First-principles data

- otherwise H-covered Si(110), reaction Sb(CH3)3(g) → Sb(CH3)2* + CH3* (dissociative adsorption) at two bonded surface atoms (bare Si and bare Si), 1.25 nm² cell: r²SCAN+rVV10 Sb-Si distance at the transition state (a bond that the reaction forms) 2.65 Å, C-Si distance at the transition state (a bond that the reaction forms) 4.18 Å, Sb-C distance at the transition state (a bond that the reaction breaks) 3.00 Å, lower bound on the transition state's imaginary frequency 60 cm-1